| compound | space group | system | theory | remark | vibrational frequency in the harmonic approximation [cm-1] |
|---|---|---|---|---|---|
| 4H-SiC | P63mc | Si_C-C_Si complex, 4H polytype, charge 0, Cs symmetry, local vibrational mode: the highest of 4 | RPBE at r2SCAN's lattice | may lie within the host's longitudinal optical band | 959 |
| α-cristobalite SiO2(101) at a coverage of 4.9 NH2 nm⁻² | - | band of the symmetric N-H stretch of NH2 bonded to Hf and Si (one mode per cell) at the reacting site after the step N-H* + HfCl4 → N-HfCl3* + HCl, simulation cell of 1.6 nm² | GGA-PBEsol | such values missed their lab check in r2SCAN+rVV10; one of several forms of this termination; the product may have lower forms | 3259 |